Simulation summary

* Cd2HfTiO6 (R3), -1.5% uniaxial strain along [0001]: DFT (PBEsol) electron effective mass 0.78 m_0
* Ba2SrZr2TiO9 (P-3m1), on the lattice of Ba2SrZr2PbO9: DFT (PBEsol) electron effective mass 0.67 m_0
* Cs2ZnSi (Cmcm), -3% biaxial strain in the (001) plane, other dimensions held: PBEsol+D3(BJ) electron effective mass 0.40 m_0
* Zn$_{2}$Ga$_{3}$AlO$_{8}$ (R$\bar{3}$m), under +5.4% shear between [1$\bar{1}$00] and [0001]: DFT (PBEsol) electron effective mass 0.26 m_0